Calculated properties

Q: What does r2SCAN meta-GGA give for Ca3ScAl8 in R3m?
A: The nearest-neighbour Al–Al distance is 2.74 Å, the nearest-neighbour bond length d(Ca–Al) is 3.20 Å and the nearest-neighbour bond length d(Sc–Al) is 3.20 Å.

Task: estimate the r2SCAN+rVV10 result for Fr2ReI6 in Fm-3m.
Answer: conduction-band density-of-states effective mass 1.8 m_e, N_c at room temperature 6.3e+19 cm^-3, CB1–CB2 separation within the CBM spin channel 0.15 eV, hole mass 1.3 m_e, valence-band density-of-states effective mass 3.1 m_e and hole effective density of states (Nv) at room temperature 1.3e+20 cm^-3